compound; space group; case; lab value; theory; remark; result
LaYBiO2; P4/mmm; -; -; DFT-r2SCAN; -; formation energy per atom -2.96 eV per atom
MoCoGaC; P63mc; -; -; r²SCAN+rVV10; -; atomic volume 11.7 A^3/atom
YSb; P4/mmm; -; -; PBEsol+SOC; -; theoretical E_g 0.00 eV
Ba2SrIrSe6; Fm-3m; -; -; BLYP; doubtful: it includes the strain energy of another functional's geometry; formation energy per atom -1.14 eV per atom
Fe2Co3; P3m1; -1% strain applied along the [0001] axis; -; EAM (force field); -; atomic volume 11.2 A^3/atom
Pt4Au2Se3S3; P3m1; -; -; HSE03; -; near-Fermi-level density of states (DOS, window half-width ≈ 0.4 eV) 0.185 states/eV per atom
Ta8Nb3; C2/m; -; -; SOGGA; -; near-Fermi-level density of states (DOS, window half-width ≈ 0.4 eV) 1.356 states/eV per atom
CdB2O4 (cadmium metaborate); I4/m; lattice parameters set to MgB2O4 values; -; mTASK; -; electron effective mass m* 0.61 m₀
Ti4AlC2Se; P-6m2; -; -; rSCAN; -; near-Fermi-level density of states (DOS, window half-width ≈ 0.2 eV) 0.250 states/eV per atom
chalcopyrite cadmium germanium phosphide; -; +4.5% equibiaxial strain in (001), other strain components zero; unstrained CdGeP2 (I-42d): band gap = 1.8 eV (0 K); DFT-HSE06; -; "theoretical direct gap E_g,dir 1.039 eV; energy relative to the unstrained structure 42.37 meV atom⁻¹; average in-plane normal stress (+ tensile, − compressive) 6.174 GPa"
SrCaO2; P-3m1; P-3m1 order with 12% unlike pairs; -; DFT-r2SCAN; -; atomic volume 15.3 A^3/atom
Re5Ga; Cmmm; -; -; optB88-vdW; -; near-Fermi-level density of states (DOS, window half-width ≈ 0.2 eV) 0.985 states/eV per atom